DFT results

Ag1 Cu1 Hf2 K2 S6 (Amm2, orthorhombic) / HSE06 / enthalpy of formation: -1.3 eV atom⁻¹
Mo5 Ni4 Ru6 Ta1 (Fmm2, orthorhombic) / r2SCAN+rVV10 (remark: doubtful: it includes the strain energy of another functional's geometry) / enthalpy of formation: 0.1 eV atom⁻¹
Sc2InS (R3m) / r2SCAN+SOC / enthalpy of formation: -1.3 eV atom⁻¹
Ge1 Hf2 Ni4 Si3 Ti2 (Cm, monoclinic) / SevenNet-l3i5 (machine-learned potential) / enthalpy of formation: -0.8 eV atom⁻¹